(101) surface of α-cristobalite SiO$_2$ with a single-silanol density of 4.9 nm⁻², surface O atom (bonded to H and Si, and to Hf of the adsorbate; donating an H bond to O; level with the adsorbate-free surface's top heavy atom) beside the adsorbed product of the step Hf-O-H* + TiCl4 → Hf-O-TiCl3* + HCl (earlier: HfCl4 binds at O-H and loses Cl as HCl, then H2O replaces the grafted group's Cl with OH, releasing HCl (three times)), coverage 0.61 per nm²
functional: r2SCAN+rVV10
remark: the product may have lower forms
d(O–H): 0.98 Å
d(O–Si): 1.69 Å
substrate–adsorbate bond distance d(O–Hf): 2.26 Å
H···acceptor distance of the hydrogen bond donated to O: 2.30 Å

HfO$_2$ (amorphous, 6.7 surface OH per nm²), O atom (bonded to H and C; donating an H bond to O) of intact adsorbed acetylacetone (enol), coverage 0.84 per nm²
functional: r2SCAN+rVV10
remark: one small patch, and a learned potential made the glass
d(O–H): 0.99 Å
d(O–C): 1.32 Å
H···acceptor distance of the hydrogen bond donated to O: 1.75 Å
height h above the top non-H atom of the adsorbate-free slab: -0.8 Å

hydroxylated alpha-phase Al$_2$O$_3$ (0001) with 15.3 × 10¹⁴ bridging OH groups per cm², surface O atom (bonded to H and Al, and to Al of the adsorbate; donating 2 H bonds to O; 0.2 Å above the adsorbate-free surface's top heavy atom) beside intact adsorbed AlMeCl2, coverage 0.73 per nm²
functional: r2SCAN+rVV10
d(O–H): 0.99 Å
d(O–Al): 1.93 Å
substrate–adsorbate bond distance d(O–Al): 1.85 Å
shortest H···O distance as hydrogen-bond donor: 2.01 Å

CoSi$_2$(111) without adsorbates, its outer trilayer consisting of one Co plane between two Si planes, O atom (in OH; bonded to H, and to Si of the surface) of reacted EtCOOH (split into C3H5O (on Co and Si) and OH (on Si)), coverage 0.91 per nm²
functional: r2SCAN+rVV10
remark: other products may be lower
d(O–H): 0.97 Å
adsorbate–substrate bond distance d(O–Si): 1.66 Å
height h above the top non-H atom of the adsorbate-free slab: 1.6 Å